Computed values

r²SCAN+rVV10 predicts that the (010) surface of copper germanium selenide (Cu<sub>2</sub>GeSe<sub>3</sub>) [Cc] (t<sub>film</sub> = 11.9 Å) (remark: doubtful: it includes the strain energy of another functional's geometry) has a surface formation energy of 0.55 J/m^2.
MS2 gives the (100) surface of CoPtGeSi [P2<sub>1</sub>] (t<sub>film</sub> = 9.6 Å) (remark: doubtful: it includes the strain energy of another functional's geometry) a surface formation energy of 1.01 J/m^2.
GGA-PBEsol gives the point defect V<sub>Al</sub><sup>×</sup> in β1-Cu<sub>3</sub>Al [Fm-3m] (supercell size: 32 atoms) an electronic density of states near the Fermi level (within about 0.4 eV) of 0.279 states/eV per atom.
GGA-PBEsol gives the (111) surface of bcc elemental iron [Im-3m] (t<sub>film</sub> = 6.6 Å) (remark: doubtful: it includes the strain energy of another functional's geometry) a surface formation energy of 3.13 J/m^2. Experiment gives Fe (δ, Im-3m) a mean surface energy of 2.22 J/m² (high temperature, printed temperature unit doubtful).
PET-MAD-S 1.6 (machine-learned potential) gives Ag<sub>4</sub>BrCl<sub>3</sub> [P-43m] an ω<sub>max</sub>(Γ) of the simulation cell of 189.7 cm-1 and an enthalpy of mixing ΔH<sub>mix</sub> from the F-43m end members AgBr and AgCl of 0.452 meV per atom.
GGA-PBE gives IrCoNiAl<sub>3</sub> [P4mm] an electronic density of states near the Fermi level (within about 0.4 eV) of 0.384 states/eV per atom, a spin polarization near E<sub>F</sub> of 11.95 % and a largest on-site spin moment of 0.516 μ_B.
GGA-PBEsol predicts that the (010) surface of InScN2 [Cm] (8.9 Å film) has an EA of 3.28 eV.
AM05 gives iron sesquioxide (Fe<sub>2</sub>O<sub>3</sub>) [R-3c] (remark: doubtful: it includes the strain energy of another functional's geometry) an E<sub>form</sub> of -1.26 eV/atom. As measured, Fe2O3 (R-3c) has a formation enthalpy of -824.2 kJ/mol (haematite, 298.15 K).
GGA-PBEsol gives Al<sub>6</sub>WO<sub>12</sub> [R-3] an E<sub>form</sub> of -2.83 eV/atom.
GGA-PBE predicts that the (0001) surface of stannic oxide (SnO<sub>2</sub>) [P3<sub>2</sub>21] (t<sub>film</sub> = 10.6 Å) has an EA of 5.69 eV. In experiments on SnO2 (P42/mnm), the electron affinity is 4.3 eV.
PBEsol+D3(BJ) gives the (100) surface of Si5C [I-4m2] (7.1 Å film, hydrogen-capped) an IP of 4.07 eV.
PBE+D3(BJ) gives Ta2PdSe6 [C2/m] an average volume per atom of 21.4 Å^3/atom.